Formula; Symmetry; Case; Functional; Result; measured
Sn5S3Se7; Cm; biaxially strained by +2.4% in the (010) plane; PET-OMat-S+D3(BJ) (machine-learned potential); V/N 25.9 Å^3/atom; -
SnSe (stannous selenide); -; two-dimensional (2D) nanosheet, lattice fixed to that of GeSe; LDA; calculated VBM–CBM gap 0.86 eV; -
SrTiO3 (strontium titanium trioxide); R3m; biaxially strained by +0.75% in the (11-20) plane; PBE; "lowest zone-centre optic mode frequency (negative when imaginary) 106.1 cm⁻¹; average ε_∞ 5.779; mean long-wavelength refractive index 2.404"; "unstrained SrTiO3 (Pm-3m): electronic permittivity 6.2 (from n squared); unstrained SrTiO3 (cubic, Pm-3m): refractive index 2.41 (298 K)"
Mn3Cd2MgTe6; P4/mmm; -; PBE; "density of states within about 0.4 eV of the Fermi energy 0.349 states/eV per atom; spin polarization near the Fermi level 3.27 %; maximum spin magnetic moment on a single atom 4.338 μB"; -